Simulation summary

Compound & Symmetry & Case & Method & Remark & Result \\
\hline
Nb3CuAu2Zn6 & Cmmm & -1.2% uniaxial strain along [010] & r2SCAN & - & electronic density of states near the Fermi level (within about 0.4 eV) 0.379 states/eV per atom; E(ε) − E(0) 0.433 meV per atom; uniaxial normal stress (compression negative) -0.860 GPa \\
Cu2SnGeO6 & Pmm2 & - & rVV10 & not the ground state & electronic density of states near the Fermi level (within about 0.4 eV) 0.204 states/eV per atom; spin polarization around the Fermi energy -30.00 %; highest zone-center phonon frequency of the computed cell 702.3 cm^-1; maximum atom-resolved spin moment 0.597 μ_B \\
ScTi & P-6m2 & 3 + 3 superlattice & LDA & - & electronic density of states near the Fermi level (within about 0.4 eV) 1.443 states/eV per atom; maximum atom-resolved spin moment 0.000 μ_B \\
CoGe4 & Ccce & - & r2SCAN & doubtful & electronic density of states near the Fermi level (within about 0.4 eV) 0.407 states/eV per atom; Hill-averaged shear modulus G_H 65.48 GPa; Young's modulus (Voigt–Reuss–Hill average) 162.7 GPa; highest zone-center phonon frequency of the computed cell 274.8 cm^-1; Voigt-Reuss-Hill Poisson ratio ν_VRH 0.242; polycrystalline P-wave velocity 5.232 km s⁻¹ \\
Y4Zr2C5N & Cm & - & r2SCAN & - & electronic density of states near the Fermi level (within about 0.4 eV) 0.514 states/eV per atom; highest zone-center phonon frequency of the computed cell 578.3 cm^-1; energy relative to the composition-weighted average of Y2ZrN3 and Y2ZrC3 in their P-3m1 forms 2.195 meV per atom \\
BaAuSb & I4_1md & - & r2SCAN & - & electronic density of states near the Fermi level (within about 0.4 eV) 0.200 states/eV per atom \\
vanadium diselenide & Pbca & on the lattice of HfSe2 & r2SCAN & - & electronic density of states near the Fermi level (within about 0.4 eV) 0.510 states/eV per atom; spin polarization around the Fermi energy 74.02 %; maximum atom-resolved spin moment 1.731 μ_B \\
TiRu & Cmmm & - & r2SCAN+rVV10 & - & electronic density of states near the Fermi level (within about 0.4 eV) 0.789 states/eV per atom \\
Mn3W3Si2 & R32 & - & HSE06 & - & electronic density of states near the Fermi level (within about 0.4 eV) 0.464 states/eV per atom; Hill-averaged shear modulus G_H 144.0 GPa; Young's modulus (Voigt–Reuss–Hill average) 370.5 GPa; highest zone-center phonon frequency of the computed cell 363.3 cm^-1; Voigt-Reuss-Hill Poisson ratio ν_VRH 0.287; polycrystalline P-wave velocity 6.174 km s⁻¹ \\
TiPdGe & P-62m & - & PBEsol & - & electronic density of states near the Fermi level (within about 0.4 eV) 0.637 states/eV per atom \\
Rb2KPdCl6 & I4/m & - & r2SCAN & - & electronic density of states near the Fermi level (within about 0.4 eV) 0.294 states/eV per atom; highest zone-center phonon frequency of the computed cell 316.1 cm^-1 \\
Nb2Ag & P4/nmm & - & HSEsol & - & electronic density of states near the Fermi level (within about 0.4 eV) 0.588 states/eV per atom \\
TiIrPt2 & P4/mmm & - & HSEsol & - & electronic density of states near the Fermi level (within about 0.4 eV) 0.400 states/eV per atom \\
TaOsRh2 & C2/m & - & PBEsol & - & electronic density of states near the Fermi level (within about 0.4 eV) 0.683 states/eV per atom \\
WTe3Se8 & R-3m & at 3 GPa & r2SCAN+SOC & - & electronic density of states near the Fermi level (within about 0.4 eV) 0.359 states/eV per atom \\
Si4GeC3 & P-43m & - & PBEsol & - & electronic density of states near the Fermi level (within about 0.4 eV) 0.180 states/eV per atom; highest zone-center phonon frequency of the computed cell 651.5 cm^-1; energy relative to the composition-weighted average of SiC and SiGe in their F-43m forms 389.3 meV per atom \\
Ba2SrMnReO8 & R3m & - & r2SCAN & - & electronic density of states near the Fermi level (within about 0.4 eV) 0.344 states/eV per atom; spin polarization around the Fermi energy 99.93 %; highest zone-center phonon frequency of the computed cell 874.9 cm^-1; maximum atom-resolved spin moment 1.960 μ_B \\
NbPtSi & Pnma & - & PBEsol & - & electronic density of states near the Fermi level (within about 0.4 eV) 0.581 states/eV per atom; Hill-averaged shear modulus G_H 93.77 GPa; Young's modulus (Voigt–Reuss–Hill average) 248.4 GPa; Voigt-Reuss-Hill Poisson ratio ν_VRH 0.324; polycrystalline P-wave velocity 5.555 km s⁻¹; polycrystalline transverse sound velocity 2.832 km s⁻¹ \\
Sc5FeTe6 & P-31m & - & PBEsol+SOC & - & electronic density of states near the Fermi level (within about 0.4 eV) 0.778 states/eV per atom; maximum atom-resolved spin moment 2.622 μ_B; max. abs. orbital moment on a single atom 0.146 μ_B \\
IrRu & Pmma & - & r2SCAN & - & electronic density of states near the Fermi level (within about 0.4 eV) 0.935 states/eV per atom; Hill-averaged shear modulus G_H 172.0 GPa; Young's modulus (Voigt–Reuss–Hill average) 445.5 GPa; highest zone-center phonon frequency of the computed cell 234.9 cm^-1; ΔH_mix from the P63/mmc end members Ru and Ir -94.03 meV per atom; Voigt-Reuss-Hill Poisson ratio ν_VRH 0.295 \\
Cd3AlB8 & P6/mmm & - & r2SCAN & - & electronic density of states near the Fermi level (within about 0.4 eV) 0.209 states/eV per atom \\
Ba2MgZnAl & Cm & - & HSE06 & - & electronic density of states near the Fermi level (within about 0.4 eV) 0.591 states/eV per atom; energy relative to the composition-weighted average of Ba2Zn2Al and Ba2Mg2Al in their Immm forms 11.26 meV per atom \\
ordered Ag2Si0.5Ge0.5SeS2 & Cm & - & AM05 & - & electronic density of states near the Fermi level (within about 0.4 eV) 0.090 states/eV per atom \\
Y2Ag3 & I4/mmm & - & AM05 & - & electronic density of states near the Fermi level (within about 0.4 eV) 0.663 states/eV per atom \\